Simulation summary

Compound, Symmetry, System, Method, Remark, Transverse orbital magnetoresistance ratio averaged over three axes for field times mean free path of 100 T nm [%], Transverse orbital magnetoresistance ratio averaged over three axes for field times mean free path of 1000 T nm [%], "Longitudinal orbital MR ratio [ρ(B) − ρ(0)]/ρ(0) at Bℓ = 100 T nm, three-axis mean [%]", "Longitudinal orbital MR ratio [ρ(B) − ρ(0)]/ρ(0) at Bℓ = 1000 T nm, three-axis mean [%]"
Au2Bi, Fd-3m, r2SCAN-relaxed structure, r²SCAN + SOC + Boltzmann transport with a constant mean free path, not checked against measurements, 1.5, 64, 0.37, 9.6
LiYCu2P2, P-3m1, r2SCAN structure, LAK + Boltzmann transport with a constant mean free path, not checked against measurements, 2.2, 120, 0.81, 25
AgSbTe2, R-3m, r2SCAN structure, HSE06 + Boltzmann transport with a constant mean free path, "not checked against measurements; without dispersion, so weakly bound layers or chains may lie too far apart; the lattice has imaginary phonons at 295 K in one or more functionals", 7.1, 380, 2.0, 32
L10 MgIn, -, r2SCAN-relaxed structure, r²SCAN + Boltzmann transport with a constant mean free path, not checked against measurements, 1.2, 24, 0.41, 5.9
La7Ni16, I-42m, r2SCAN-relaxed structure, HSE06 + Boltzmann transport with a constant mean free path, not checked against measurements, 3.3, 82, 1.6, 25
D024 HfPd3, P63/mmc, r2SCAN structure, HSE06 + Boltzmann transport with a constant mean free path, not checked against measurements, 0.79, 36, 0.12, 3.2
ScAuGe, P63mc, r2SCAN structure, r²SCAN + Boltzmann transport with a constant mean free path, "not checked against measurements; its Fermi surface is small, so slight doping could change this greatly", 1.3, 66, 0.23, 6.6
YOsB4, Pbam, "crystal structure from r2SCAN, cell edges c, a, b in order of increasing length", r²SCAN + Boltzmann transport with a constant mean free path, not checked against measurements, 1.9, 49, 0.63, 12
B2 ScAl, Pm-3m, r2SCAN-relaxed structure, LAK + Boltzmann transport with a constant mean free path, not checked against measurements, 0.29, 26, 0.006, 0.17
Y3SnC, Pm-3m, r2SCAN-relaxed structure, r²SCAN + Boltzmann transport with a constant mean free path, not checked against measurements, 0.50, 14, 0.091, 1.9
LaPdCd, P-62m, r2SCAN-relaxed structure, r²SCAN + SOC + Boltzmann transport with a constant mean free path, not checked against measurements, 3.0, 66, 1.5, 28
HfReSi, P-62m, r2SCAN structure, r²SCAN + Boltzmann transport with a constant mean free path, not checked against measurements, 1.1, 32, 0.66, 12
Pd5Cu5B2, F-43m, r2SCAN structure, r²SCAN + SOC + Boltzmann transport with a constant mean free path, not checked against measurements, 5.0, 81, 1.1, 13
CaPb, P4/mmm, r2SCAN-relaxed structure, LAK + Boltzmann transport with a constant mean free path, not checked against measurements; the lattice has imaginary phonons at 295 K in one or more functionals, 1.3, 29, 0.37, 10
LuRhGe, Pnma, r2SCAN-optimized geometry with lattice parameters b < a < c, LAK + Boltzmann transport with a constant mean free path, not checked against measurements, 0.78, 24, 0.38, 11
KBi2, Fd-3m, r2SCAN structure, r²SCAN + SOC + Boltzmann transport with a constant mean free path, "not checked against measurements; without dispersion, so weakly bound layers or chains may lie too far apart", 1.4, 50, 1.4, 47